Calculated properties

Q: What does r2SCAN-L give for HgCa2O2Cl2 in C2/m?
A: The mean electron effective mass is 0.66 m_e.

Task: estimate the HSE06 hybrid DFT result for La2PtNiZn4 in Amm2.
Answer: formation energy -0.61 eV/atom

Q: What does vdW-DF-cx give for InAg3Au2 in P-6m2 (remark: doubtful: it includes the strain energy of another functional's geometry)?
A: The formation energy is 0.01 eV/atom.

Task: estimate the r2SCAN meta-GGA result for InZnZr2 in I4/mmm.
Answer: phonon-limited resistivity at 300 K 28.0 μΩ cm

Q: What does SevenNet-l3i5 (machine-learned potential) give for InAsO2 in R-3m?
A: The volume is 15.5 Å³/atom.

Q: What does DFT (PBEsol) give for NiPd2PtGe2 in P-4m2?
A: The lowest optical phonon at the zone centre (negative if imaginary) is 77.31 cm⁻¹, the resistivity from phonons at 300 K (in the basal plane) is 25.34 μΩ cm, the resistivity from phonons at 300 K (along c) is 34.48 μΩ cm, the electron-phonon coupling constant λ is 0.199 and the electrons' mean free path at 300 K is 15.08 nm.

Q: What does PET-OMat-S (machine-learned potential) give for Pd2AuAl in P4/mmm?
A: The elastic constant C44 is 61.46 GPa, the Poisson's ratio (Hill average) is 0.356, the longitudinal speed of sound in a polycrystal is 4.215 km/s, the transverse speed of sound in a polycrystal is 1.994 km/s and the elastic Debye temperature is 267.8 K.

Task: estimate the MS2 result for Nb2Se3Te in P-6m2 (remark: doubtful: it includes the strain energy of another functional's geometry).
Answer: formation energy -0.78 eV/atom

Q: What does PET-MAD-S 1.6 (machine-learned potential) give for SnGaKS4 in I-4 (remark: without LO-TO splitting)?
A: The highest zone-center phonon frequency is 367 cm-1.

Task: estimate the r2SCAN+D3(BJ) result for Sc2Cl2IBr3 in P1.
Answer: volume 31.2 Å³/atom

Q: What does DFT-LDA give for BaSi6N8O in Imm2 (at 9 GPa)?
A: The computed band gap is 4.28 eV.

Q: What does DFT (PBEsol) give for Au2HPS4 in P1 (on the lattice of Ag2HPS4) (remark: without LO-TO splitting)?
A: The highest zone-center phonon frequency is 2124 cm-1.